First-principles data

HSE06+rVV10 on r2SCAN+rVV10 geometries run on Ca/1H-MoTe2 monolayer with one upper-face Te monovacancy (one Ca atom, no substrate) (remark: not checked against measurements; assumes that the spin changes freely) finished: penetration barrier from above, relative to the landing site = 3.78 eV, permeation barrier through the sheet from the lower side, relative to the adsorption site where the atom lands = 1.91 eV
r2SCAN+rVV10 run on one V atom on a free-standing trigonal-prismatic (1H) WSe2 monolayer with two adjacent Se top-bottom pairs missing (remark: not checked against measurements; leaving the opening costs more) finished: barrier to cross the sheet from its landing position = 1.08 eV
HSE06+rVV10 on r2SCAN+rVV10 geometries run on Cr adatom on monolayer 1H-MoS2 (free-standing, one S vacancy in the upper face) under 2% biaxial tension (remark: not checked against measurements; the top is a crossing of two electronic states; assumes that the spin changes freely) finished: penetration barrier from above, relative to the landing site = 4.25 eV, permeation barrier through the sheet from the lower side, relative to the adsorption site where the atom lands = 3.36 eV
rev-vdW-DF2 on r2SCAN+rVV10 geometries run on isolated Zr atom on a suspended pristine GaSe monolayer (remark: not checked against measurements; the atom pulls one of the sheet's from its place) finished: barrier to cross the sheet from its landing position = 2.23 eV
HSE06+rVV10 on r2SCAN+rVV10 geometries run on Zn adatom on free-standing 1T-phase PtSe2 monolayer with a single Pt monovacancy (remark: not checked against measurements; may not be converged; a trap on the path costs more to leave; from below, a trap on the path costs more to leave; the highest hop lies on one face, not in the crossing; leaving the opening costs more) finished: permeation barrier through the sheet from the lower side, relative to the adsorption site where the atom lands = 1.85 eV
RPBE on r2SCAN+rVV10 geometries run on Zn/1H-MoTe2 monolayer with one upper-face Te monovacancy (one Zn atom, no substrate) (remark: not checked against measurements; assumes that the spin changes freely) finished: penetration barrier from above, relative to the landing site = 2.74 eV, permeation barrier through the sheet from the lower side, relative to the adsorption site where the atom lands = 1.88 eV
rev-vdW-DF2 on r2SCAN+rVV10 geometries run on one Si atom on free-standing bicrystalline graphene with a 21.8° misorientation (pentagon-heptagon tilt boundary) (remark: r2SCAN+rVV10 missed the one such barrier measured; bonds of the sheet break open; a lower site may be missing; the atom probably desorbs more easily than it passes; partly strain, at r2SCAN+rVV10's lattice constant) finished: Ea for sheet penetration from the landing site = 3.85 eV
HSE06+rVV10 on r2SCAN+rVV10 geometries run on one Cs atom on free-standing monolayer 1H-MoTe2 with two Te vacancies, one in each face and as close as they can be (remark: not checked against measurements) finished: barrier to cross the sheet from its landing position = 1.14 eV
rev-vdW-DF2 on r2SCAN+rVV10 geometries run on V adatom on free-standing 1T-phase PtSe2 monolayer with a single Pt monovacancy (remark: not checked against measurements; the top is a crossing of two electronic states; a trap on the path costs more to leave; from below, a trap on the path costs more to leave; assumes that the spin changes freely; leaving the opening costs more) finished: penetration barrier from above, relative to the landing site = 0.07 eV, permeation barrier through the sheet from the lower side, relative to the adsorption site where the atom lands = 1.50 eV
HSE06+rVV10 on r2SCAN+rVV10 geometries run on Pb single atom on defective free-standing 1H-MoSe2 monolayer with one missing Mo atom (remark: not checked against measurements; a trap on the path costs more to leave; leaving the opening costs more) finished: barrier to cross the sheet from its landing position = 0.75 eV
r2SCAN+rVV10 run on one F atom on free-standing graphene with a trivacancy (remark: r2SCAN+rVV10 missed the one such barrier measured; only between two bound sites, not for getting free; leaving the opening costs more) finished: Ea for sheet penetration from the landing site = 0.11 eV